Computed values

crystal & symmetry & system & theory & density of states within about 0.4 eV of the Fermi level [states/eV per atom] \\
\hline
Sc5Co2Au & Fmmm & point defect Co_Au (q = 0), 32-atom supercell & LDA & 1.064 \\
Ta4AlC3 MAX phase & - & - & HSE06 & 0.267 \\
HfZr3S6 & C2/m & - & AM05 & 0.401 \\
Ni3Sb & Pm-3m & - & r²SCAN & 0.755 \\
SnGe3Si & R3m & - & LDA & 0.076 \\
Hf3Ta2C5 & C2/m & point defect V_Hf (q = 0) (site 1 of 2), 30-atom supercell & HSE06 & 0.134 \\
Ir3Si2 & P-3m1 & - & BEEF-vdW & 0.214 \\
HfNb5C4 & P-1 & neutral Hf-on-Nb antisite (site 1 of 3), 30-atom cell & HSE06 & 0.322 \\